{"compound": "Y on Hf's site in a stack of monoclinic HfO2(010) between TiN(001) electrodes with 3.7 more O per nm²", "system": "2.8 Å from the outermost electrode plane at interface 1, site bonded to 6 O, 9.4×10¹³ cm⁻²", "method": "r²SCAN", "remark": "one site in one model; only its sign was checked against measurements", "shift of the electron barrier (positive if the effective work function rises) [eV]": 0.22}
{"compound": "oxygen interstitial in an amorphous HfO2 capacitor stack with Ru(0001) electrodes", "system": "N = 10.5×10¹³ cm⁻², 3.0 Å from the electrode's outermost plane at interface 1", "method": "r²SCAN", "remark": "one site in one model; includes another atom's leaving its site; only its sign was checked against measurements", "shift of the electron barrier (positive if the effective work function rises) [eV]": -0.02}
{"compound": "La on Ta's site in a stack of amorphous SiO2 between TaN(001) electrodes with 4.0 more O per nm²", "system": "in the electrode's outer plane at interface 1, at a site bonded to 5 N + 1 O, 8.0×10¹³ per cm²", "method": "HSE06", "remark": "one site in one model; includes another atom's leaving its site; only its sign was checked against measurements", "shift of the electron barrier (positive if the effective work function rises) [eV]": -0.08}
{"compound": "vacancy on an O site in a stack of m-HfO2(001) with Ti3AlC(001) electrodes on both sides", "system": "within the monoclinic HfO2 layer, d = 4.1 Å from the electrode's outermost plane, interface 1, 4 Hf neighbours, 7.5×10¹³ cm^-2", "method": "r²SCAN", "remark": "one site in one model; only its sign was checked against measurements", "shift of the electron barrier (positive if the effective work function rises) [eV]": 0.02}
{"compound": "H_i in a-HfO2/a-SiO2 between (001)-oriented TiN electrodes with an O excess of 1.7 nm⁻²", "system": "4.0 Å from the electrode's outer plane at interface 1 (with the amorphous HfO2), in the amorphous HfO2, 8.6×10¹³ per cm²", "method": "LAK", "remark": "one site in one model; includes a wider rearrangement of the stack; another form of the defect shifts it differently; only its sign was checked against measurements", "shift of the electron barrier (positive if the effective work function rises) [eV]": 0.00}
{"compound": "N interstitial in an amorphous ZrO2 stack sandwiched between TiN(001) electrodes, with 5.2 more O atoms per nm²", "system": "N = 8.6×10¹³ cm⁻², 0.9 Å from the electrode's outermost plane at interface 1", "method": "r²SCAN", "remark": "one site in one model; only its sign was checked against measurements", "shift of the electron barrier (positive if the effective work function rises) [eV]": -0.06}